HSE06 gives a (001)-oriented surface of GeSi$_{2}$ [I4$_{1}$/amd, no. 141] (12.4-Å-thick slab passivated with hydrogen) a distance between the slab's top and bottom atomic planes, not counting H of 10.98 Å and a shortest distance between non-H atoms of 2.361 Å. r2SCAN gives the (100) surface of Si2GeSn [P2/m] (20.0 Å film, hydrogen-capped) a distance between the slab's top and bottom atomic planes, not counting H of 17.75 Å and a shortest distance between non-H atoms of 2.367 Å. PBEsol predicts that a (001)-oriented surface of ordered Si$_{0.5}$Ge$_{0.5}$ [C2/m, no. 12] (20.1-Å-thick slab passivated with hydrogen) (remark: doubtful: the cell's symmetry or starting geometry may have kept it from a lower structure) has a distance between the slab's top and bottom atomic planes, not counting H of 18.70 Å. r2SCAN gives the (010) surface of SnGe3 [Imm2] (13.7 Å film, hydrogen-capped) a distance between the slab's top and bottom atomic planes, not counting H of 11.17 Å and a shortest distance between non-H atoms of 2.458 Å.